Computed values

With PET-OMat-S (machine-learned potential), we obtain for a zinc-blende indium monophosphide(110) slab (F-43m) (12.5 Å film) a surface energy of 0.58 J/m². Measurements on it find a surface energy of 0.86 J/m² ((110) face, fracture surface energy).